DFT results

Crystal  System  Method  Remark  Relaxed depth d of the Ar that remains, measured down from the host's highest atom [angstrom]  Distance from the Ar that stays to the nearest H atom (after relaxing) [Å]  Number of the slab's bonds left broken between the atoms that remain, after relaxing  N_new, new bonds in the slab between remaining atoms after relaxing
α-quartz SiO2(0001) with 9.7 geminal silanols per nm², after adding 2.8 HF per nm²  one impact of a neutral 50 eV Ar atom, incident along the normal, on a line that passes 1.49 Å from H 2.4 Å above the top and 1.65 Å from O 1.6 Å above the top, slab at 0 K  r²SCAN molecular dynamics  not checked against measurements; a longer run might end differently; one trajectory, not a mean  -1.8  2.99  3  3